Q: What does HSE give for K2TeO3 in P-3?
A: The formation energy is -1.49 eV per atom.

Q: What does r²SCAN+rVV10 give for Ga3InTe4 in P6_3mc, no. 186?
A: The B_0 is 25 GPa.

Q: What does r²SCAN give for the (301) surface of Cu4Pd8La in I4/mmm, no. 139?
A: The E_surf is 1.63 J/m².

Task: estimate the HSE result for AlZnSbTe in R3m, no. 160.
Answer: lattice thermal conductivity along the most conductive direction at room temperature from the Boltzmann transport equation with HSE06 16.01 W/m-K